{"compound": "amorphous HfO₂ on an amorphous In₃GaZn₂O₈ substrate", "system": "O atom (bonded to 1 H at 0.98 Å and 2 Hf at 2.22 to 2.32 Å; bonded to the added H; 5.7 Å into the amorphous HfO2 from the interface) at interstitial H (charge +1; 5.6 Å into the amorphous HfO2 from the interface) in a stack", "method": "r2SCAN ΔSCF on HSE06 geometries", "remark": "atoms' shifts narrowly missed their lab check; one small model of the interface", "O 1s binding energy shift relative to the average inside the defect-free amorphous HfO₂ [eV]": 1.75}
{"compound": "MoP", "space_group": "P-6m2", "system": "free-standing 3.02 nm thick (0001) film, 19 atomic layers, both faces Mo-terminated, with 5.5 F atoms/nm² adsorbed in an ordered layer on the top face, 300 K, current along [11-20]", "method": "RPBE on rescaled r2SCAN geometries", "remark": "not checked against measurements", "width-normalised ballistic conductance for a chemical potential shift of -0.2 eV [G₀/nm]": 21.0, "width-normalised ballistic conductance for a chemical potential shift of -0.1 eV [G₀/nm]": 21.3, "width-normalised ballistic conductance for a chemical potential shift of +0.1 eV [G₀/nm]": 20.6, "width-normalised ballistic conductance for a chemical potential shift of +0.2 eV [G₀/nm]": 20.5}
{"compound": "cubic BN (F-43m) containing 2.7×10²¹ cm⁻³ substitutional O on N sites (3.12% site fraction)", "system": "periodic array of neutral dopants, at the undoped r2SCAN lattice, no spin-orbit coupling", "method": "r2SCAN", "remark": "not checked against measurements", "EF relative to the CB edge (undoped host, rigid bands, equal number of added electrons) [eV]": 0.741, "rigid-band density of states at the Fermi level of the undoped host at the same electron concentration [per eV per cm³]": 5.8e+21}
{"compound": "Co", "space_group": "P63/mmc", "system": "cleavage through a sheet of Ta on Co sites in the (0001) plane, 4.78 Ta per nm² or 1 per 4 primitive cells of the plane, neutral cell, cut between atomic planes 1.98 Å apart", "method": "r2SCAN on rescaled PBEsol geometries", "remark": "the same calculation in PBEsol missed its lab check", "relaxed ΔW_sep per Ta atom (bulk-to-surface E_seg, negative if embrittling) [eV]": 0.05, "relative change in relaxed cleavage energy compared with the pristine crystal [%]": 0.8}